First-principles data

DFT (r2SCAN) gives rhombohedral HfZr3C3N (R3m) a calculated band gap of 0.00 eV. hybrid DFT (HSE06) predicts that monoclinic Rb3YbF6 (P2_1/c) has a calculated band gap of 6.79 eV. hybrid DFT (HSE06) gives monoclinic CrSnF4 (C2/c) a calculated band gap of 2.98 eV. DFT (r2SCAN) predicts that hexagonal Y3Sc3IrSi2 (P-62m) has a calculated band gap of 0.00 eV.